DFT results

BPSG with an atomic ratio B:P:Si = 3:2:14 (modeled as Si28B6P4O75), reaction B-O + CH3OH → B-OCH3 + H-O of one molecule with one B-O bond, lowest found in a search over such bonds
functional: r2SCAN on r2SCAN+rVV10 geometries
remark: the same calculation in r2SCAN+rVV10 missed its lab check on reaction energies; the glass is a bond-switching model
energy change on reaction, starting from the free gas and the gas-free glass (negative when favoured): -0.55 eV

bond-breaking step CH3CH2I* → CH2CH2I* + hydrogen adatom on ruthenium (0001) with a preadsorbed C2H5 density of 4.9 nm⁻², 1.02 nm² cell
functional: r2SCAN+rVV10//rev-vdW-DF2
remark: not checked against measurements; an adsorbed state may be short-lived; the layer has a lower arrangement that the search missed; the search may have missed a lower arrangement of the layer
surface reaction energy ΔE, each adsorbate in its own cell: 0.41 eV